First-principles data

formula  symmetry  case  theory  remark  result
B$_8$Cr$_6$NbRu$_6$  P6/m, no. 175  -  GGA-PBE  -  average volume per atom 10 Å³/atom
MoN$_3$W$_2$  P3m1, no. 156  +2% (0001) biaxial strain  GGA-PBE  doubtful  total energy per atom referenced to zero strain 11.14 meV atom⁻¹